Calculated properties

- rhombohedral GdOF: r2SCAN+SOC orbital moments (spins along c, Gd) 0.015 μB, orbital moments (spins along a, Gd) 0.016 μB
- monoclinic Ca2ScIrO6 in C2/m, No. 12: r²SCAN spin wave stiffness 274 meV Å², exchange stiffness 1.8 pJ/m